Ac₂YCs₃O₆ [C2/m] by r2SCAN shifted to the HSE06 gap → RI (λ = 589 nm, ⊥ ab plane) 1.90, index of refraction along a at a wavelength of 589 nm 1.94, refractive index along the b axis at 589 nm 1.95
AgYCaS₃ [C2/m] by r2SCAN shifted to the HSE06 gap → refractive index at 589 nm for light polarized at 10° to a 2.60, refractive index along the b axis at 589 nm 2.64, 589 nm index of refraction with vibration direction nearly normal to (001) 2.66
Gd₃O₄Br [Cmcm] by r2SCAN shifted to the HSE06 gap → index of refraction along a at a wavelength of 589 nm 2.00, refractive index along the b axis at 589 nm 1.99, refractive index along the c axis at 589 nm 2.00
RbNaSn2As2 [P3m1] by r2SCAN+rVV10 shifted to the HSE06 gap → no(589 nm) 4.30, refractive index along the c axis at 589 nm 3.11
AcTlO₃ [P2₁/m] by r2SCAN shifted to the HSE06 gap → refractive index at 589 nm for light polarized at 3° to a 2.08, refractive index along the b axis at 589 nm 2.08, 589 nm index of refraction with vibration direction nearly normal to (001) 2.20
K2UI2Cl4 [C2/m] by r2SCAN+U shifted to the HSE06 gap → refractive index along the b axis at 589 nm 1.75, refractive index n for 589 nm light polarised at 16° to the c axis 1.75, refractive index at 589 nm for light polarized at 49° to a 1.83
MgMnSnO4 [Imma] by r2SCAN+U shifted to the HSE06 gap → index of refraction along a at a wavelength of 589 nm 1.88, refractive index along the b axis at 589 nm 1.91, refractive index along the c axis at 589 nm 1.92
ZrAuKTe₃ [P2₁/m] by r2SCAN+rVV10 shifted to the HSE06 gap → refractive index at 589 nm for light polarized at 10° to a 3.28, refractive index along the b axis at 589 nm 3.42, 589 nm index of refraction with vibration direction nearly normal to (001) 4.12